Simulation summary

## MnPtCu$_{2}$ [P4/mmm], at 7.5 GPa
vdW-DF results
total magnetic moment per atom: 1.1 μB/atom

## CaSbAsO6 [P312]
revTPSS results
formation energy from the elements: -1.9 eV per atom